Simulation summary

Ag₂BiGaS₄ [I-42m] by DFT (PBEsol) -> E_form -0.32 eV atom⁻¹
HgGa₂O₂Se₂ [P1] by DFT (PBEsol) -> E_form -0.91 eV atom⁻¹
RbGeO [I4/mmm] by r2SCAN+rVV10 -> E_form -0.94 eV atom⁻¹
Ba₂TiNbO₆ [P4/mmm] by r2SCAN meta-GGA -> E_form -3.33 eV atom⁻¹
ordered TaMn₂Ge₀.₅Si₀.₅ [P4/mmm] by DFT (PBEsol) -> E_form -0.30 eV atom⁻¹
MnPt₂Sn [Fm-3m] by PET-OMat-S (machine-learned potential) -> E_form -0.36 eV atom⁻¹
Pb₄ZnSe₄Te [P3m1] by DFT (PBEsol) -> E_form -0.49 eV atom⁻¹
Sn2Si4C5Ge [Pmm2] by DFT (PBEsol) -> E_form 0.35 eV atom⁻¹
Al3HfRh8 [P3m1] by r2SCAN+rVV10+SOC -> E_form -0.31 eV atom⁻¹
TaRu₅CoAl₅ [I-4m2] by rev-vdW-DF2 (remark: doubtful: it includes the strain energy of another functional's geometry) -> E_form -0.65 eV atom⁻¹
RbMgIrCl6 [P312] by PET-MAD-S 1.6 (machine-learned potential) -> E_form -1.56 eV atom⁻¹
Sc₂SbPO₆ [R3m] by r2SCAN meta-GGA -> E_form -2.69 eV atom⁻¹